First-principles data

According to GW (G0W0@PBE), c-ZrO2 (at 3 GPa) has a calculated band-gap energy of 4.75 eV. In the lab, ZrO2 (cubic fluorite, Fm-3m) at ambient pressure shows a band gap of 5.8 eV (indirect). At the DFT (PBEsol) level, LaBiGa2O6 (P4/mmm) (at 10 GPa) shows a calculated band-gap energy of 2.66 eV. According to PBE0, HfGeSi2O8 (I-4m2, #119) has a calculated band-gap energy of 4.00 eV. According to HSE06 hybrid DFT, a two-dimensional (2D) nanosheet of Bi3SbTe6 (-1.5% biaxial strain in its plane) has a calculated band-gap energy of 1.37 eV. According to HSE06@PBE, InGa3B4O12 (R32, #155) (-1.6% biaxial strain in the (0001) plane) has a calculated band-gap energy of 4.24 eV. At the HSE06@PBE level, TaNbO5 (Pmm2, #25) shows a calculated band-gap energy of 3.94 eV. According to HSEsol, a sheet of Sn2TeSSe2 (+0.75% biaxial strain in its plane) has a calculated band-gap energy of 0.00 eV. At the HSE06@PBE level, a sheet of WMoS4 (+1.5% biaxial strain in its plane) shows a calculated band-gap energy of 2.17 eV.